Calculations on Y_Ti in cubic SrTiO3 with HSE06 (remark: the host's gap is unsure; not checked against measurements) yield a trap level Et − Ev (0/−) of 0.29 eV and a trap depth Ec − Et (0/−) of 3.04 eV.
Calculations on Sc on Mo's site in free-standing monolayer 2H-MoSe2 with HSE06 (remark: such values missed their lab check) yield a trap level Et − Ev (+/0) of -0.10 eV, a trap depth Ec − Et (+/0) of 2.08 eV, a (+1/0) transition level referenced to vacuum of -5.83 eV, a trap level Et − Ev (0/−) of 0.94 eV, a trap depth Ec − Et (0/−) of 1.04 eV and a (0/-1) transition level referenced to vacuum of -4.79 eV.
With DD-r²SCAN, we obtain for a nearest-neighbor Al_Hf–V_O pair in monoclinic HfO2 (P21/c) (most favourable atomic arrangement for each defect charge) (remark: its two charges lie on unlike sites or axes; not checked against measurements) a trap level Et − Ev (0/−) of 5.13 eV, a d(ET − EV)/dp, 0/-1 level of -6 meV/GPa and a pressure derivative of the (0/-1) level depth below the conduction-band minimum of 13 meV/GPa.
With r²SCAN, we obtain for interstitial Mo in amorphous La2O3 (lowest-energy site per supercell, averaged over supercells) (remark: not checked against measurements; a learned potential made the glass; charge or spin leaves the guest in some cells) a trap level Et − Ev (3+/+) of 2.88 eV.
Calculations on Tc_i in Si (total spin moment of 1 μB in the 0 charge state and 2 μB in the -1 charge state) with HISS (remark: this method missed its lab check) yield a trap level Et − Ev (0/−) of 1.23 eV and a trap depth Ec − Et (0/−) of 0.19 eV.
Calculations on one Bi interstitial in FSG (SiOF) with 7% F (lowest-energy site per supercell, averaged over supercells) with PBEsol on r²SCAN geometries (remark: not checked against measurements; the glass is a bond-switching model) yield a trap level Et − Ev (2+/+) of 1.66 eV, a trap level Et − Ev (+/0) of 3.00 eV and a trap level Et − Ev (0/−) of 4.98 eV.
Calculations on Cu_Ge in rutile GeO2 (P42/mnm) (most favourable atomic arrangement for each defect charge) with DD-r²SCAN (remark: not checked against measurements) yield a trap level Et − Ev (0/−) of 0.97 eV, a d(ET − EV)/dp, 0/-1 level of -7 meV/GPa and a pressure derivative of the (0/-1) level depth below the conduction-band minimum of 59 meV/GPa.
With G₀W₀@r²SCAN + r²SCAN relaxation energies, we obtain for Br_N in α-Si3N4 (6c site, 3-fold coordinated by silicon, average site–Si distance 1.73 Å) (remark: a charge may not be stable; an unsure finite-size correction; the carriers may be the host's own; the host's gap may be too narrow; not converged with the cell's size; not checked against measurements) a trap level Et − Ev (2−/3−) of 6.34 eV.
With HSE06, we obtain for Mo_Hf in free-standing monolayer 1T-HfSe2 (remark: depends on the cell's size; such values missed their lab check) a trap level Et − Ev (2+/0) of -0.37 eV, a trap depth Ec − Et (2+/0) of 1.73 eV and a (+2/0) transition level referenced to vacuum of -6.50 eV.
Calculations on Cd_Sn in free-standing monolayer 1T-SnS2 with rev-vdW-DF2 (remark: the same atoms are lower as another defect; such values missed their lab check) yield a trap level Et − Ev (2+/+) of -0.53 eV, a trap depth Ec − Et (2+/+) of 2.02 eV and a (+2/+1) transition level referenced to vacuum of -7.48 eV.
With DD-RSH-CAM, we obtain for interstitial P in 3C-SiC (F-43m) (remark: a lower state may be missing; an unsure finite-size correction; the guest may have taken a host atom's site; this method missed its lab check) a trap level Et − Ev (5+/3+) of 0.71 eV and a trap depth Ec − Et (5+/3+) of 1.73 eV.
Calculations on Pt on Al's site in wurtzite AlN (P63mc) with r²SCAN with HSE06 band edges (remark: spin-orbit coupling matters here, and is left out; less sure for a partly filled d or f shell; the host's gap may be too narrow) yield a trap level Et − Ev (−/2−) of 3.72 eV and a trap depth Ec − Et (−/2−) of 1.88 eV.
Calculations on Cd_Pb in orthorhombic PbZrO3 (4h site, CN = 8 (O), d_avg = 2.73 Å) with HSE06 (remark: the host's gap is unsure) yield a trap level Et − Ev (2+/0) of 0.47 eV, a trap depth Ec − Et (2+/0) of 3.41 eV, a trap level Et − Ev (0/2−) of 3.11 eV and a trap depth Ec − Et (0/2−) of 0.77 eV.
With HSE06, we obtain for Sc on Si's site in Si2ON2 (Cmc21) (remark: less sure for a partly filled d or f shell; a lower state may be missing; the host's gap may be too narrow; not checked against measurements) a trap level Et − Ev (+/0) of 0.17 eV, a trap depth Ec − Et (+/0) of 6.42 eV, a trap level Et − Ev (0/−) of 0.81 eV, a trap depth Ec − Et (0/−) of 5.78 eV, a trap level Et − Ev (−/3−) of 6.19 eV and a trap depth Ec − Et (−/3−) of 0.40 eV.
With r²SCAN+rVV10, we obtain for B_ad on free-standing ML 2H-MoS2 (remark: such values missed their lab check) a trap level Et − Ev (2+/+) of -0.47 eV, a trap depth Ec − Et (2+/+) of 2.24 eV and a (+2/+1) transition level referenced to vacuum of -6.63 eV.
With r²SCAN+rVV10 with HSE06 band edges, we obtain for Y on W's site in 2H-WS2 (P63/mmc) (remark: less sure for a partly filled d or f shell; the carriers may be the host's own; this method missed its lab check) a trap level Et − Ev (0/−) of 0.14 eV, a trap depth Ec − Et (0/−) of 1.44 eV, a trap level Et − Ev (−/2−) of 0.98 eV and a trap depth Ec − Et (−/2−) of 0.60 eV.
With r²SCAN+rVV10, we obtain for O2 on Se's site in free-standing monolayer PdSe2 (pentagonal) (remark: the carrier is lower when delocalised; the same atoms are lower as another defect; such values missed their lab check) a trap level Et − Ev (+/0) of -0.60 eV, a trap depth Ec − Et (+/0) of 2.21 eV and a (+1/0) transition level referenced to vacuum of -6.21 eV.
With DD-RSH-CAM, we obtain for Co_Zr in monoclinic ZrO2 (remark: less sure for a partly filled d or f shell; the carriers may be the host's own; a charge may not be stable; this method missed its lab check) a trap level Et − Ev (3+/2+) of 0.78 eV and a trap depth Ec − Et (3+/2+) of 5.50 eV.
Calculations on Zr_B in zinc-blende BP (F-43m) with HSE06 (remark: less sure for a partly filled d or f shell; this method missed its lab check) yield a trap level Et − Ev (+/0) of 1.65 eV and a trap depth Ec − Et (+/0) of 0.31 eV.
Calculations on Pd_Ga in As1 Ga1 with r²SCAN with HSE06 band edges (remark: spin-orbit coupling matters here, and is left out; may be too deep; less sure for a partly filled d or f shell; a charge may not be stable; a lower state may be missing) yield a trap level Et − Ev (−/2−) of 1.19 eV and a trap depth Ec − Et (−/2−) of 0.16 eV.
With r²SCAN with HSE06 band edges + a hydrogenic model with r²SCAN's band mass, we obtain for H_i in β-Ga2O3 (remark: a lower state may be missing; the host's gap may be too narrow) a trap level Et − Ev (+/0) of 4.17 eV and a trap depth Ec − Et (+/0) of 0.03 eV.
With DD-r²SCAN, we obtain for Nb_Al in alpha-Al2O3 (most favourable atomic arrangement for each defect charge) (remark: not checked against measurements) a trap level Et − Ev (+/0) of 5.68 eV, a d(ET − EV)/dp, +1/0 level of 8 meV/GPa and a pressure derivative of the (+1/0) level depth below the conduction-band minimum of 42 meV/GPa.
With r²SCAN+rVV10 with HSE06 band edges, we obtain for Mo_i in ordered InAs0.25P0.75 (P-43m) (atomically ordered alloy) (remark: a lower state may be missing; less sure for a partly filled d or f shell; an unsure finite-size correction; a charge may not be stable) a trap level Et − Ev (3+/2+) of 0.32 eV and a trap depth Ec − Et (3+/2+) of 0.83 eV.
Calculations on Te vacancy filled by CN in a freestanding 2H-MoTe2 monolayer with r²SCAN+rVV10 + spin-orbit coupling (remark: such values missed their lab check) yield a trap level Et − Ev (+/0) of 0.56 eV, a trap depth Ec − Et (+/0) of 0.47 eV, a (+1/0) transition level referenced to vacuum of -4.38 eV, a trap level Et − Ev (0/−) of 1.01 eV, a trap depth Ec − Et (0/−) of 0.02 eV and a (0/-1) transition level referenced to vacuum of -3.93 eV.
Calculations on an extra Zn atom in amorphous Si4O5N2 (mean over cells' lowest sites) with DD-PBE0 on r²SCAN geometries (remark: not checked against measurements; a learned potential made the glass; charge or spin leaves the guest in some cells) yield a trap level Et − Ev (2+/+) of 3.17 eV and a trap level Et − Ev (+/0) of 3.35 eV.
With DD-r²SCAN, we obtain for interstitial N in α-quartz SiO2 (P3221) (net spin 0 μB at charge -1 and 1 μB at charge -2, in a metastable form at charge -1) (remark: one charge is never the lowest (negative U)) a trap level Et − Ev (−/2−) of 7.98 eV and a trap depth Ec − Et (−/2−) of 2.60 eV.
With PBEsol on r²SCAN geometries, we obtain for an extra Ga atom in amorphous hydrogenated SiC (SiC:H) containing 42% H (lowest-energy site per supercell, averaged over supercells) (remark: not checked against measurements; the glass is a bond-switching model) a trap level Et − Ev (+/0) of 1.18 eV.
Calculations on interstitial P in HfZrO4 (P21) (an ordered alloy) with r²SCAN with HSE06 band edges (remark: a lower state may be missing; an unsure finite-size correction; the host's gap may be too narrow) yield a trap level Et − Ev (5+/3+) of 2.53 eV and a trap depth Ec − Et (5+/3+) of 3.18 eV.
Calculations on Al_In in bixbyite In2O3 (site 8a, first coordination shell 6 × O, average site–O distance 2.18 Å) with r²SCAN with HSE06 band edges + a polaron self-interaction correction (remark: a charge may not be stable; the host's gap may be too narrow; the carriers probably lie mostly on the host's atoms) yield a trap level Et − Ev (+/0) of 0.55 eV and a trap depth Ec − Et (+/0) of 2.06 eV.
With HSE06 on r²SCAN geometries, we obtain for interstitial Ru in amorphous Zr2Al2O7 (lowest-energy site per supercell, averaged over supercells) (remark: not checked against measurements; a learned potential made the glass) a trap level Et − Ev (4+/3+) of 1.65 eV, a trap level Et − Ev (3+/2+) of 2.46 eV, a trap level Et − Ev (2+/0) of 3.31 eV and a trap level Et − Ev (0/−) of 4.58 eV.
With r²SCAN+rVV10 + spin-orbit coupling, we obtain for Zr on W's site beside O on Se's site in free-standing monolayer 2H-WSe2 (remark: such values missed their lab check) a trap level Et − Ev (0/−) of 0.37 eV, a trap depth Ec − Et (0/−) of 1.04 eV, a (0/-1) transition level referenced to vacuum of -4.72 eV, a trap level Et − Ev (−/2−) of 1.31 eV, a trap depth Ec − Et (−/2−) of 0.10 eV and a (-1/-2) transition level referenced to vacuum of -3.78 eV.
Calculations on Hf on In's site in zinc-blende InSb (F-43m) with r²SCAN+rVV10 with HSE06 band edges + a hydrogenic model with r²SCAN's band mass (remark: an unsure finite-size correction; spin-orbit coupling matters here, and is left out; less sure for a partly filled d or f shell; this method missed its lab check) yield a trap level Et − Ev (+/0) of 0.36 eV and a trap depth Ec − Et (+/0) of 0.00 eV.